Calculated properties

| formula | symmetry | system | theory | remark | formation energy [eV/atom] | experiment |
|---|---|---|---|---|---|---|
| orthorhombic Cd2HgMgSe4 | #25 | - | PBEsol+D3(BJ) | doubtful: it includes the strain energy of another functional's geometry | -0.5 | - |
| Ti3CN2 | P-3m1 | - | PET-MAD-S 1.6 (machine-learned potential) | - | -1.7 | - |
| TiTaSi4 | Amm2 | - | PET-OMAD-S (machine-learned potential) | - | -0.5 | - |
| InGaAl2O6 | Pm | - | vdW-DF-cx | doubtful: it includes the strain energy of another functional's geometry | -2.4 | - |
| monoclinic BiSb2ScTe6 | #8 | nanosheet, layer count 1 | DFT (LDA) | doubtful: it includes the strain energy of another functional's geometry | -0.3 | - |
| rhombohedral Li4SSe | #166 | - | PBE+D4 | - | -1.3 | - |
| orthorhombic TiZr3 | #44 | - | DFT (PBE) | - | 0.0 | - |
| monoclinic GeHfSi3Ti | #5 | - | DFT (PBE) | - | -0.5 | - |
| trigonal N6Nb2TaV3 | #157 | - | DFT (PBEsol) | - | -1.0 | - |
| orthorhombic HfN3Zr2 | #71 | - | SevenNet-l3i5 (machine-learned potential) | - | -1.7 | - |
| HT-clinoenstatite magnesium metasilicate | - | - | DFT (LDA) | doubtful: it includes the strain energy of another functional's geometry | -3.1 | MgSiO3 (enstatite (α1), Pbca): formation enthalpy = -1550 kJ/mol (298 K) |
| rhombohedral ClInMnP | #160 | nanosheet, layer count 1 | rev-vdW-DF2 | - | -0.3 | - |